{"compound": "amorphous indium gallium zinc oxide (In:Ga:Zn = 10:1:1 in atomic ratio) with interstitial hydrogen", "system": "N = 177 atoms, sample 1", "method": "hybrid DFT (HSE06)", "remark": "a learned potential made the glass; not checked against measurements; the RPA puts such levels lower in energy", "position of the (+1/-1) defect level below the bottom of the conduction band (energetically most favourable site for each charge, hydride centres only at -1) [eV]": -1.40, "EC − ε(+1/-1) with each charge state at its lowest-energy site [eV]": -1.12}
{"compound": "h-BN-like Al₀.₈₃Sc₀.₁₇N with 16.7% La substitution on the cation sublattice, layers constrained to be planar", "system": "zero external stress, random alloy modelled by one Al₃₂Sc₈La₈N₄₈ SQS", "method": "HSE06 on r2SCAN+rVV10 geometries", "remark": "not checked against measurements", "highest occupied level relative to that of the wurtzite phase, aligned at the anions [eV]": 0.50, "CBO with respect to the wurtzite phase (anion-aligned, positive if higher than in wurtzite) [eV]": -0.42}
{"compound": "aminated monoclinic HfO2(001), with 3.8 bridging NH2 and 3.8 bridging OH per nm²", "system": "reaction N-H* + SiMe3(NMe2) → N-SiMe3* + HNMe2 (first ligand exchange), in-plane supercell area 1.06 nm²", "method": "r2SCAN+rVV10", "remark": "not checked against measurements", "E_ads of the unreacted molecule (negative = bound) [eV]": -0.72, "reaction energy after desorption of the gaseous product, relative to the separated reactants [eV]": -0.28, "ΔE_rxn from the separated reactants to the adsorbed products, prior to desorption [eV]": -0.67, "energy required to desorb the gaseous product [eV]": 0.40}
{"compound": "hydroxylated m-ZrO₂(1̄11) surface (4.5 bridging OH/nm²)", "system": "reaction [C6H6N]* + Ru(tmm)(CO)3 → [C6H6N]Ru(tmm)(CO)2* + CO (Ru(tmm)(CO)3 = tricarbonyl(trimethylenemethane)ruthenium) at a full inhibitor layer of aniline (bound by aniline + OH* → C6H6N* + H2O; 2.3 per nm²), less one molecule per cell,, 1.33 nm² surface unit cell, gas-phase pressure of 10 Pa", "method": "transition-state theory on ωB97M-V//r2SCAN+rVV10", "remark": "not checked against measurements; an unconfirmed saddle; the separated products may be too high; with estimated vibrations", "log10 of the net rate per site in s⁻¹ at 150 °C, for this reaction in the absence of competing ones": -11.9, "log10 of the net rate per site in s⁻¹ at 250 °C, for this reaction in the absence of competing ones": -9.5, "log10 of the net rate per site in s⁻¹ at 350 °C, for this reaction in the absence of competing ones": -8.0}
{"compound": "In-Ga-Zn oxide (amorphous, 4:1:1 metal atomic ratio)", "system": "Zn atom (bonded to 4 O; 3.97 Å from the defect) at an O vacancy (charge +2; the missing O was bonded to 1 In, 1 Ga and 2 Zn; nearest metals In at 2.3 Å, Zn at 2.4 Å, Zn at 2.5 Å, Ga at 3.1 Å and Zn at 3.2 Å)", "method": "HSE06 on r2SCAN geometries", "remark": "such values missed their lab check; a learned potential made the glass; includes a lasting rearrangement of the glass", "⁶⁷Zn C_Q [MHz]": 14.9}
{"compound": "Si(110), with one H on each top Si atom", "system": "etch step (*Si)SiF3 + HF(g) → *SiH + SiF4(g) (HF breaking the last Si-Si back bond; once the site has reacted with 2 HF), 1.25 nm² cell", "method": "HSE06-D3(BJ)//r2SCAN+rVV10 with a ωB97M-V cluster correction", "remark": "not checked against measurements; may include the relief of strain in an etched pit", "relative energy of the separated products (separated reactants = 0) [eV]": -2.59, "ΔE (separated reactants → adsorbed products) [eV]": -2.83, "E_des of the gaseous product [eV]": 0.25}
{"compound": "parallel-stacked bilayer WSe₂ along the AbA BcB → AbA CaC sliding path", "system": "biaxial strain ε = +2%, site order: bottom to top, uppercase = anion", "method": "r2SCAN+rVV10", "remark": "not checked against measurements", "lattice const. (fixed to the 1L value at this strain) [Å]": 3.369, "change in electrostatic potential difference across the slab (vacuum above minus vacuum below) [mV]": 107.9, "switchable vertical polarization in 2D (half the absolute difference in areal dipole density between the two states) [pC/m]": 0.478, "interlayer binding energy [meV/Å^2]": 20.78, "energy barrier to lateral sliding of the layers [meV per unit cell]": 15.73, "interlayer slip barrier per unit interface area [meV/Å^2]": 1.600}
{"compound": "CH₃C(C)C(CH₂)CH₂ on the Al-terminated (100) surface of RuAl", "method": "rev-vdW-DF2", "Bader net charge Q_ads [e]": -2.17, "ΔΦ_ads at an area of 1.07 nm² per adsorbate [eV]": -0.21, "highest unscaled harmonic adsorbate frequency ω_max [1/cm]": 3072}
{"compound": "dangling bond on a silicon atom with two Si and one O nearest neighbors, in the vicinity of the Al₂O₃/Si(001) interface", "system": "0.6 Å into the Si from interface 2, the lower (001) face of Si against Al2O3, total charge 0, reaction: Si• + H2O → Si-OH + H", "method": "RPBE", "remark": "one path at one site in one model; a route with other bond changes is lower; the released atom ends up bonded, not free; not checked against measurements", "Ea,fwd [eV]": 1.41}
{"compound": "amorphous Si3N4 with 4.3 NH2 and 4.3 NH per nm²", "system": "tetrakis(ethylmethylamido)hafnium adsorbed on a full inhibitor layer of acetylacetone (enol) (bound by Hacac + NH2* → C5H7O2* + NH3; 3.4 per nm²), 1.16 nm² cell, gas at 10 Pa", "method": "transition-state theory on rev-vdW-DF2//r2SCAN+rVV10", "remark": "not checked against measurements; one patch of a glass that a learned potential made; the slab has a lower form; with estimated vibrations", "log10 of the fractional coverage of physisorbed or chemisorbed intact molecules in equilibrium with the gas at 250 °C, not counting reactions": -11.3}
{"compound": "gaseous CoO2", "system": "name: cobalt dioxide", "method": "B2GP-PLYP-D3(BJ)//ωB97X-D3(BJ)", "remark": "the doublet is spin-contaminated, so the true gap may differ much; a ground state's spin is unsure", "electronic energy difference E(doublet) − E(quartet) [eV]": 1.04}
{"compound": "zincblende AlAs", "space_group": "F4̄3m", "system": "substitutional Ba impurity at the Al site (BaAl)", "method": "DD-RSH-CAM", "remark": "this method missed its lab check", "q_max (stable charge states) [e]": 1, "lowest stable net charge [e]": -1}